DFT results

PBEsol gives Nb3Ni2 (I4/mmm) an ab-plane ρ × λ of 7.187 10⁻¹⁶ Ω m², a product of resistivity and electron mean free path along the c direction of 16.55 10⁻¹⁶ Ω m² and a ν$_{VRH}$ of 0.377. PBEsol predicts that Ag$_{3}$ScSr$_{2}$ (P4/mmm, No. 123) has an ab-plane ρ × λ of 11.56 10⁻¹⁶ Ω m², a product of resistivity and electron mean free path along the c direction of 18.69 10⁻¹⁶ Ω m², a ν$_{VRH}$ of 0.310, a longitudinal sound velocity v$_{l}$ (polycrystalline) of 3.447 km/s, a v$_{t}$ (polycrystal) of 1.808 km/s and a θ$_{D}$^el of 206.5 K. PBEsol predicts that CuNb$_{2}$Zr$_{2}$ (I4/mmm, No. 139) has an ab-plane ρ × λ of 7.546 10⁻¹⁶ Ω m², a product of resistivity and electron mean free path along the c direction of 15.88 10⁻¹⁶ Ω m², a ν$_{VRH}$ of 0.367, a longitudinal sound velocity v$_{l}$ (polycrystalline) of 4.865 km/s, a v$_{t}$ (polycrystal) of 2.232 km/s and a θ$_{D}$^el of 285.2 K. r2SCAN+rVV10 predicts that ZnHfCd (I4mm, No. 107) has an ab-plane ρ × λ of 9.404 10⁻¹⁶ Ω m² and a product of resistivity and electron mean free path along the c direction of 24.92 10⁻¹⁶ Ω m². r²SCAN gives Cu3Ir (I4/mmm) an ab-plane ρ × λ of 11.94 10⁻¹⁶ Ω m² and a product of resistivity and electron mean free path along the c direction of 23.66 10⁻¹⁶ Ω m². r²SCAN gives GaTi$_{2}$C (R$\bar{3}$m, No. 166) an ab-plane ρ × λ of 12.21 10⁻¹⁶ Ω m² and a product of resistivity and electron mean free path along the c direction of 40.18 10⁻¹⁶ Ω m². PBEsol gives PtIr (R$\bar{3}$m, No. 166) (cell parameters taken from IrRh) an ab-plane ρ × λ of 4.205 10⁻¹⁶ Ω m² and a product of resistivity and electron mean free path along the c direction of 3.745 10⁻¹⁶ Ω m². PBEsol predicts that AlZnPd$_{2}$ (P4/mmm, No. 123) (cell parameters taken from Pd$_{2}$AuAl) has an ab-plane ρ × λ of 11.28 10⁻¹⁶ Ω m² and a product of resistivity and electron mean free path along the c direction of 7.801 10⁻¹⁶ Ω m². r²SCAN gives palladium (Fm$\bar{3}$m, No. 225) (+1.5% (111) biaxial strain, out-of-plane dimension fixed) an ab-plane ρ × λ of 4.785 10⁻¹⁶ Ω m², a product of resistivity and electron mean free path along the c direction of 4.191 10⁻¹⁶ Ω m², a strain energy of 8.230 meV/atom and a mean in-plane stress σ$_{∥}$ (positive = tensile) of 5.518 GPa. PBEsol predicts that CaY2Ru (P4/mmm) has an ab-plane ρ × λ of 25.33 10⁻¹⁶ Ω m², a product of resistivity and electron mean free path along the c direction of 16.90 10⁻¹⁶ Ω m², a ν$_{VRH}$ of 0.289, a longitudinal sound velocity v$_{l}$ (polycrystalline) of 4.070 km/s, a v$_{t}$ (polycrystal) of 2.216 km/s and a θ$_{D}$^el of 244.4 K. r²SCAN predicts that VZnN$_{2}$ (R$\bar{3}$m, No. 166) (cell parameters taken from MgVN$_{2}$) has an ab-plane ρ × λ of 6.123 10⁻¹⁶ Ω m² and a product of resistivity and electron mean free path along the c direction of 68.17 10⁻¹⁶ Ω m². r²SCAN predicts that SnNi$_{2}$Sb (P$\bar{6}$m2, No. 187) (+2.4% (0001) biaxial strain, out-of-plane dimension fixed) has an ab-plane ρ × λ of 8.219 10⁻¹⁶ Ω m², a product of resistivity and electron mean free path along the c direction of 18.00 10⁻¹⁶ Ω m², a strain energy of 16.50 meV/atom and a mean in-plane stress σ$_{∥}$ (positive = tensile) of 6.203 GPa. PBEsol predicts that GaHf$_{2}$Si$_{3}$ (R$\bar{3}$m, No. 166) has an ab-plane ρ × λ of 10.20 10⁻¹⁶ Ω m², a product of resistivity and electron mean free path along the c direction of 13.45 10⁻¹⁶ Ω m², a ν$_{VRH}$ of 0.421, a longitudinal sound velocity v$_{l}$ (polycrystalline) of 4.223 km/s, a v$_{t}$ (polycrystal) of 1.563 km/s and a θ$_{D}$^el of 212.3 K. r²SCAN predicts that InTaS$_{2}$ (P$\bar{6}$m2, No. 187) has an ab-plane ρ × λ of 18.28 10⁻¹⁶ Ω m² and a product of resistivity and electron mean free path along the c direction of 37.46 10⁻¹⁶ Ω m². PBEsol gives ZnCu$_{3}$ (P4/mmm, No. 123) an ab-plane ρ × λ of 6.887 10⁻¹⁶ Ω m² and a product of resistivity and electron mean free path along the c direction of 7.548 10⁻¹⁶ Ω m². vdW-DF-cx predicts that RhPt (R$\bar{3}$m, No. 166) has an ab-plane ρ × λ of 3.550 10⁻¹⁶ Ω m² and a product of resistivity and electron mean free path along the c direction of 3.418 10⁻¹⁶ Ω m². PBEsol gives AlAgTa (P4/nmm, No. 129) an ab-plane ρ × λ of 9.937 10⁻¹⁶ Ω m², a product of resistivity and electron mean free path along the c direction of 64.42 10⁻¹⁶ Ω m², a ν$_{VRH}$ of 0.331, a longitudinal sound velocity v$_{l}$ (polycrystalline) of 4.418 km/s, a v$_{t}$ (polycrystal) of 2.220 km/s and a θ$_{D}$^el of 289.6 K. PBEsol gives Al$_{2}$AgTa (P4/mmm, No. 123) an ab-plane ρ × λ of 16.35 10⁻¹⁶ Ω m², a product of resistivity and electron mean free path along the c direction of 18.72 10⁻¹⁶ Ω m², a ν$_{VRH}$ of 0.330, a longitudinal sound velocity v$_{l}$ (polycrystalline) of 4.810 km/s, a v$_{t}$ (polycrystal) of 2.425 km/s and a θ$_{D}$^el of 320.3 K. PBEsol predicts that Pt$_{2}$YMgSi$_{2}$ (P$\bar{3}$m1, No. 164) has an ab-plane ρ × λ of 10.12 10⁻¹⁶ Ω m², a product of resistivity and electron mean free path along the c direction of 19.25 10⁻¹⁶ Ω m², a ν$_{VRH}$ of 0.316, a longitudinal sound velocity v$_{l}$ (polycrystalline) of 4.796 km/s, a v$_{t}$ (polycrystal) of 2.486 km/s and a θ$_{D}$^el of 321.5 K. PBEsol predicts that AuCuBa$_{2}$ (R3m, No. 160) (cell parameters taken from Ba$_{2}$CuZn) has an ab-plane ρ × λ of 28.15 10⁻¹⁶ Ω m² and a product of resistivity and electron mean free path along the c direction of 37.85 10⁻¹⁶ Ω m². LAK predicts that molybdenum (Im$\bar{3}$m, No. 229) (under uniaxial strain of -3% in the [001] direction) has an ab-plane ρ × λ of 6.769 10⁻¹⁶ Ω m², a product of resistivity and electron mean free path along the c direction of 6.561 10⁻¹⁶ Ω m², a strain energy of 19.90 meV/atom and an applied uniaxial stress (σ > 0 for tension) of -12.43 GPa. r²SCAN gives NiAs-type TiAs (P63/mmc) (at 6 GPa) an ab-plane ρ × λ of 16.73 10⁻¹⁶ Ω m² and a product of resistivity and electron mean free path along the c direction of 8.931 10⁻¹⁶ Ω m². PBEsol predicts that LuBaTe$_{2}$ (R$\bar{3}$m, No. 166) (cell parameters taken from BaLaTe$_{2}$) has an ab-plane ρ × λ of 21.73 10⁻¹⁶ Ω m² and a product of resistivity and electron mean free path along the c direction of 28.21 10⁻¹⁶ Ω m². TM predicts that RhIr (R$\bar{3}$m, No. 166) has an ab-plane ρ × λ of 3.579 10⁻¹⁶ Ω m² and a product of resistivity and electron mean free path along the c direction of 3.862 10⁻¹⁶ Ω m².